DFT (PBEsol) run on Ir2ZnAl, (110) film, about 13 Å thick finished: unit cell dimension a = 4.227 Å, b-axis length = 5.977 Å, average nearest-neighbour interatomic distance = 2.560 Å, geometric thickness (center to center of the outermost atoms) = 10.99 Å